{"compound": "Ti-Nb-Ga compound TiNb2Ga3", "space_group": "Cmmm, No. 65", "system": "with the lattice vectors of TiV2Ga3", "method": "r²SCAN", "B0 [GPa]": 236}